Simulation summary

Calculations on the Sb<sub>Sn</sub> defect (next to 2 Ge and 2 Sn) in ordered Sn<sub>0.4</sub>Ge<sub>0.6</sub> (space group C2) (1 out of 12) with SOGGA yield a D(E) averaged from about 0.4 eV below to about 0.4 eV above E<sub>F</sub> of 0.188 states/eV per atom. Calculations on MgCu3Zn2 (space group P63/mmc) with r2SCAN yield a mean atomic volume of 14 A^3/atom. With PBEsol, we obtain for a (010) film of AcLaS4 (about 8 Å thick (on the ordered crystal's own axes), with Lu for the outermost Ac) a valence band maximum below the vacuum level of 4.7 eV. Calculations on the neutral V<sub>Se</sub> defect (site 1 of 2) in In<sub>4</sub>SbSe<sub>3</sub> (space group I4/mmm) (32 atoms per supercell, pure elements as reference) with HSE06 (remark: doubtful: it includes the strain energy of another functional's geometry) yield a formation energy of 1.6 eV. With PBEsol, we obtain for Co<sub>4</sub>FeMn<sub>3</sub> (space group Pmm2) a D(E) averaged from about 0.4 eV below to about 0.4 eV above E<sub>F</sub> of 1.358 states/eV per atom, a spin polarization around the Fermi energy of 11.63 %, a Hill shear modulus of 156.8 GPa, an aggregate Young's modulus Y (VRH) of 390.7 GPa, an ω<sub>max</sub>(Γ) of the simulation cell of 324.0 cm⁻¹ and a maximum spin magnetic moment on a single atom of 1.439 Bohr magnetons. With HSE06, we obtain for a (110)-oriented surface of Ir<sub>5</sub>Pt (space group P4/mmm) (3.8 Å thick film) a work function φ of 6.0 eV. Calculations on a (110)-oriented surface of AlCoMn<sub>2</sub> (space group P4mm) (8.0 Å thick film) with r2SCAN yield a work function φ of 4.5 eV. Calculations on VCr2Mn (space group F-43m) with r2SCAN (remark: doubtful) yield a magnetization M of 0.0 μB per atom.